DFT results

trigonal lutetium fluoride [No. 164] / PET-OMat-S (machine-learned potential) / total energy with respect to the Pm3̄m structure 50.59 meV atom⁻¹
hexagonal copper germanide [No. 194] / rVV10 (remark: doubtful: it includes the strain energy of another functional's geometry) / total energy with respect to the Pm3̄m structure -16.20 meV atom⁻¹
Mg3ZnO4 [R-3m] / DFT (PBEsol) / total energy with respect to the Pm3̄m structure 4.60 meV atom⁻¹
hexagonal Pd3 Pt1 [No. 187] / LDA (VWN) (remark: doubtful: it includes the strain energy of another functional's geometry) / total energy with respect to the Pm3̄m structure 30.09 meV atom⁻¹